Computed values

compound & case & functional & remark & result \\
\hline
wurtzite BeO & Ga-vacancy pair (GaBe–VBe), most stable configuration on the diffusion path & PBEsol & a rival form or path lies close; not checked against measurements & algebraically smallest eigenvalue of P$_{ij}$, the elastic dipole tensor, in the -1 charge state with E$_{F}$ at the valence-band edge (positive if the crystal expands) 3.3 eV; median eigenvalue of P$_{ij}$ for q = -1 and E$_{F}$ = E$_{v}$ (positive = lattice expansion) 19.2 eV; highest principal component of the elastic dipole tensor, P$_{max}$ (charge state -1, Fermi level at the valence band maximum, positive for expansion of the host) 19.7 eV \\
B4 ZnO & Cu-S pair (CuZn–SO), lowest formation energy configuration for each q & HSE06 & not checked against measurements & minimum principal component of the elastic dipole tensor for q = 0 (positive = expansive) 9.0 eV; intermediate eigenvalue of the elastic dipole tensor in charge state 0 (positive for lattice expansion) 9.9 eV; maximum eigenvalue of the elastic dipole tensor P$_{ij}$ for q = 0 (positive = expansive) 12.4 eV \\